A gain peak (mostly the O-H stretch of hydrogen-bonded OH bonded to Hf and Si) in the infrared difference spectrum (after less before, reacting groups only, field normal to the surface, 20 cm-1 line width) of the step O-HfI3* + H2O → O-HfI2(OH)* + HI (earlier: HfI4 binds at O-H and loses I as HI) on α-cristobalite SiO2(101) with 4.9 single silanols per nm² (1.6 nm² cell) was studied in r2SCAN+rVV10 (remark: not checked against measurements; the product may have lower forms), where its infrared intensity per cell of a single line as high as the gain peak equals 95 km/mol.